Crystal; System; Method; Remark; Result
WN/o-Hf0.5Zr0.5O2/WN stack in short circuit ((001)-oriented Pca2_1 film, N-terminated (0001) electrodes); 8 cation planes thick, ordered alloy, NiAs-type WN strained to fit the film, abrupt single-domain model, polarization counted from cubic fluorite, at the interface that the polarization points toward; r2SCAN+rVV10; "not checked against measurements; the electrode is strained by up to 7.2%; the relaxation didn't fully converge; an electrode reconstructed; the film reconstructed here"; "interplanar distance from the film's interfacial cation layer to the nearest electrode plane 2.15 angstrom; interface-plane rumpling on the electrode side 0.70 angstrom; Bader charge per unit area of the electrode half nearer the interface -3.49 e/nm²; average net charge on the film's outermost oxygen atoms from Bader analysis -1.25 e; furthest extent of the film's oxygen beyond its last cation layer towards the electrode 0.17 angstrom"
SiI2 adsorbed on Si-terminated TiSi2(111) (Strukturbericht C54); -; RPBE//rev-vdW-DF2; "the same calculation in rev-vdW-DF2 missed its lab check; some starts fell apart, so it may be short-lived"; "ΔE_ads (negative for stable adsorption) -1.35 eV; energy of formation from HI(g), SiH4(g) and H2(g) -1.38 eV"
amorphous Ga-Zn oxide (Ga:Zn = 1:2); "O atom (neighbours Zn at 1.88 Å (which has 4 O), Zn at 1.98 Å (4 O), Ga at 2.09 Å (4 O), Zn at 2.10 Å (4 O); 3.03 Å from the defect) at an O vacancy (charge +1; the missing O was bonded to 1 Ga and 3 Zn; nearest metals Ga at 1.9 Å, Zn at 2.2 Å, Zn at 2.3 Å, Zn at 2.5 Å and Zn at 3.5 Å)"; HSE06 on r2SCAN geometries; "a learned potential made the glass; it may ionize in a larger cell; this form is never the stable one in HSE06"; "s-like net spin within the atom's PAW radius 0.010 electrons; n_p↑ − n_p↓ within the atomic PAW sphere 0.040 electrons"
the gas-phase oxidative addition Ru(CO)4 + H2O → RuH(OH)(CO)4; -; ωB97M-V//ωB97X-D3(BJ); this method missed its lab check on activation energies; activation enthalpy at 298 K relative to the separated reactants on the singlet surface 72.5 kJ mol⁻¹
a-InGaZnO4 model prepared by cooling at 270 K/ps; "Ga atom (bonded to 5 O; 2.47 Å from the defect) at interstitial H (charge -1; as a hydroxyl; nearest metals Ga at 2.5 Å, Ga at 2.6 Å, Zn at 2.6 Å, Ga at 2.8 Å and Zn at 2.9 Å)"; r2SCAN meta-GGA; "such values missed their lab check; a learned potential made the glass; it may ionize in a larger cell; metals trap two of the electrons, and in HSE06 such forms are almost never as stable as charge +1"; "C_Q (e²qQ/h) of ⁷¹Ga -15.5 MHz; quadrupole asymmetry parameter η 0.41"
bare Mo(110); ordered monolayer of the amine C18H39N (R-NH2 → RNH2*, R = octadecyl), 4.77 molecules per nm², 1 per cell; rev-vdW-DF2; this kind of calculation missed its lab check; monolayer thickness d between the uppermost atoms of the uncoated substrate and of the molecules, neglecting H 22.1 angstrom
amorphous SiBCN (hydrogen content 8 at.%, cell composition Si28B24N54C8H10); one CO2 molecule, at one cell's lowest site, centred 2.78 Å from the nearest atom of the undisturbed glass, closest contact O to H 2.20 Å, at rest; r2SCAN+rVV10; "the glass is a bond-switching model; for the intact gas, which may also react with the glass"; "sum of the net Bader charges of the molecule's atoms -0.07 e; maximum intramolecular bond length d_max 1.171 angstrom; largest shift in position of a host atom 0.18 angstrom; strain energy E_strain of the host glass 0.01 eV"
OH-terminated SiO2(101) (α-cristobalite, single silanols, 4.9 OH nm⁻²); etch step (*O)3SiCl + H2O(g) → (*O)2SiCl(OH) + *OH (H2O breaking the Si-O back bond), 1.63 nm² cell; rev-vdW-DF2//r2SCAN+rVV10; "r2SCAN+rVV10 missed its lab check on barriers; a higher saddle may lie on the way"; "forward barrier from the adsorbed state 1.62 eV; TS energy relative to isolated reactants 1.01 eV; reverse barrier height 1.04 eV"
bare Ru(0001) slab; "C atom (in C2H6Ga; bonded to 3 H and Ga; one of 2 alike) of the adsorbed product of the step GaMe3 → GaMe2* + Me*, coverage 0.99 per nm²"; PBEsol ΔSCF on r2SCAN+rVV10 geometries; "not checked against measurements; the product may have lower forms"; chemical shift ΔE_b of the C 1s core level, vacuum-referenced by adding the adsorbate-free surface's work function, relative to C bound to 3 H and Ga in an isolated Ga(CH3)3 molecule -1.39 eV
gaseous MnCl(CO)3⁺; sextet, cation of: tricarbonylchloromanganese; ωB97X-D3(BJ); -; "internuclear separation R(Mn–Cl) 2.160 angstrom; Mn–C distance (center to ligand) 2.297 angstrom; min ∠C-Mn-C 108 degrees; maximum bond angle θ(C-Mn-C) 109 degrees; smallest C–Mn–Cl bond angle 110 degrees; widest C–Mn–Cl angle 111 degrees"
polar orthorhombic HfO2 (space group Pca2_1) with 6.25% of the cations replaced by Y and 6.25% by Ta; (001) film at -2% biaxial strain, one quasi-random Hf28Y2Ta2O64 cell, single domain, axis 1 the long one and 3 along the polarization as counted from fluorite; r2SCAN+rVV10; not checked against measurements; piezoelectric charge constant d33,f of a clamped film, perpendicular to the film plane -1.98 pm/V
gas-phase electron–WH2F collision process yielding the WHF⁺ fragment ion, a neutral H atom and 2 free electrons; -; PBE0-D3(BJ)//ωB97X-D3(BJ); not checked against measurements; E_th (thermochemical, 0 K) 11.29 eV